DFT results

PBEsol+DMFT gives a P$_{O}$ center (4-fold site) in BaNb$_4$O$_6$ in Cmmm, orthorhombic (substitution level 1/18) a largest lasting moment of a d shell in the paramagnet of 0.181 μB and a largest instantaneous moment of a d shell of 1.613 μB.
PBEsol+DMFT gives the (010) facet of TaV$_2$N in C2/m, monoclinic (6.5 Å thick film) a largest lasting moment of a d shell in the paramagnet of 0.313 μB, a largest instantaneous moment of a d shell of 1.872 μB and a mass enhancement of the quasiparticles of 1.276.